| formula | space group | system | functional | result |
|---|---|---|---|---|
| La8Ru3Ir | Cm, No. 8 | iridium-193 Mössbauer spectra | r²SCAN | Ir isomer shift relative to Ir metal 3.51 mm/s |
| Ba3Sn9Bi2 | Immm, No. 71 | - | r²SCAN | absorption cross section per unit volume of a small sphere in water from 400 to 700 nm 12 μm²/μm³; absorption cross section per unit volume of a small sphere in water from 700 to 1350 nm 3.7 μm²/μm³ |
| LaIrAl4 | Cmcm, No. 63 | - | r²SCAN | ρλ along the worst axis 47.8 ×10⁻¹⁶ Ω m² |
| Ho5Rh3 | P6_3/mcm, No. 193 | - | r²SCAN | absorptive part of the interband relative permittivity at 3 eV 16; absorptive part of the interband relative permittivity at 5 eV 6.1 |